Computed values

crystal & symmetry & method & result \\
\hline
CuZnSb₂ & #38 & DFT-r2SCAN & mean Bader charge (Cu) -0.04 e; mean Bader charge (Zn) 0.22 e; mean Bader charge (Sb) -0.09 e \\
perovskite HoScO₃ & - & DFT-r2SCAN & mean Bader charge (Ho) 2.17 e; mean Bader charge (Sc) 2.08 e; mean Bader charge (O) -1.42 e \\
VRu₃Si & #63 & DFT-r2SCAN & mean Bader charge (V) 1.24 e; mean Bader charge (Ru) -0.59 e; mean Bader charge (Si) 0.53 e \\
Fr₂GaAlSe₄ & #5 & r2SCAN+rVV10 & mean Bader charge (Fr) 0.83 e; mean Bader charge (Ga) 1.06 e; mean Bader charge (Al) 2.23 e; mean Bader charge (Se) -1.24 e \\
K₃TbY₂S₆ & #12 & r2SCAN+rVV10 & mean Bader charge (K) 0.80 e; mean Bader charge (Tb) 1.96 e; mean Bader charge (Y) 2.04 e; mean Bader charge (S) -1.41 e \\
RhIn₄ & #123 & DFT-r2SCAN & mean Bader charge (Rh) -0.99 e; mean Bader charge (In) 0.25 e \\
Ag₂CoF₆ & #136 & r2SCAN+U & mean Bader charge (Ag) 1.09 e; mean Bader charge (Co) 1.98 e; mean Bader charge (F) -0.69 e \\
Ag₃SnAs₇ & #11 & DFT-r2SCAN & mean Bader charge (Ag) 0.08 e; mean Bader charge (Sn) 0.67 e; mean Bader charge (As) -0.13 e \\
Sr₃Os₂O₉ & #166 & DFT-r2SCAN & mean Bader charge (Sr) 1.66 e; mean Bader charge (Os) 2.51 e; mean Bader charge (O) -1.11 e \\
NaTl₂SbCl₆ & #14 & r2SCAN+rVV10 & mean Bader charge (Na) 0.88 e; mean Bader charge (Tl) 0.77 e; mean Bader charge (Sb) 1.71 e; mean Bader charge (Cl) -0.69 e \\
Tl₂Y₂TiS₆ & #12 & r2SCAN+rVV10 & mean Bader charge (Tl) 0.65 e; mean Bader charge (Y) 2.00 e; mean Bader charge (Ti) 1.91 e; mean Bader charge (S) -1.20 e \\
Ca₂In₅Ga & #139 & DFT-r2SCAN & mean Bader charge (Ca) 1.29 e; mean Bader charge (In) -0.41 e; mean Bader charge (Ga) -0.54 e \\
C₁₀H₂₃NO₄ & #2 & r2SCAN+rVV10 & mean Bader charge (C) 0.06 e; mean Bader charge (H) 0.24 e; mean Bader charge (O) -1.29 e; mean Bader charge (N) -1.03 e \\
BaSbI & #63 & r2SCAN+rVV10 & mean Bader charge (Ba) 1.36 e; mean Bader charge (Sb) -0.60 e; mean Bader charge (I) -0.76 e \\
C₉H₁₂N₆OS & #2 & r2SCAN+rVV10 & mean Bader charge (C) 0.69 e; mean Bader charge (H) 0.24 e; mean Bader charge (O) -1.27 e; mean Bader charge (N) -1.30 e; mean Bader charge (S) 0.07 e \\
La3CoBi & I4/mcm & r2SCAN+rVV10 & mean Bader charge (La) 1.04 e; mean Bader charge (Co) -1.37 e; mean Bader charge (Bi) -1.76 e \\
NaTb(SO₄)₂·H₂O & #152 & DFT-r2SCAN & mean Bader charge (Na) 0.91 e; mean Bader charge (Tb) 2.35 e; mean Bader charge (H) 0.63 e; mean Bader charge (S) 4.10 e; mean Bader charge (O) -1.41 e \\
Y₅Sb₄As & #139 & r2SCAN+rVV10 & mean Bader charge (Y) 1.75 e; mean Bader charge (Sb) -1.73 e; mean Bader charge (As) -1.86 e \\
Am₃NbO₆ & #14 & DFT-r2SCAN & mean Bader charge (Am) 1.76 e; mean Bader charge (Nb) 2.74 e; mean Bader charge (O) -1.34 e \\
Eu₃Bi₂S₄F₄ & #139 & r2SCAN+rVV10 & mean Bader charge (Eu) 1.78 e; mean Bader charge (Bi) 1.19 e; mean Bader charge (S) -1.09 e; mean Bader charge (F) -0.84 e \\
MnCo₃ & #187 & DFT-r2SCAN & mean Bader charge (Mn) 0.26 e; mean Bader charge (Co) -0.09 e \\
Sc₈OsAg₂ & #12 & DFT-r2SCAN & mean Bader charge (Sc) 1.29 e; mean Bader charge (Os) -4.27 e; mean Bader charge (Ag) -3.01 e \\
Gd₅Sn₃ & #193 & DFT-r2SCAN & mean Bader charge (Gd) 1.25 e; mean Bader charge (Sn) -2.08 e \\
InRhTeO6 & P-31c & DFT-r2SCAN & mean Bader charge (In) 2.07 e; mean Bader charge (Rh) 1.43 e; mean Bader charge (Te) 3.37 e; mean Bader charge (O) -1.15 e \\